Simulation summary

Crystal	System	Method	Remark	Total in-plane IR intensity per cell (both components added) [km/mol]
hydroxylated (101) face of α-cristobalite SiO2 with 4.9 OH nm⁻² present as single silanols	band of the Si-O stretch of O bonded to La and Si (the higher in wavenumber of 2 such; one mode per cell) at the reacting site after the step La-O-H* + Hf(NMe2)4 → La-O-Hf(NMe2)3* + HNMe2 (earlier: LaCp3 binds at O-H and loses Cp as CpH, then H2O replaces the grafted group's Cp with OH, releasing CpH (twice)), 1.6 nm² surface cell	PBEsol	not checked against measurements; another conformer than in r2SCAN+rVV10; other bonds also changed, which the equation doesn't show; the product may have lower forms; rough, from few k-points	520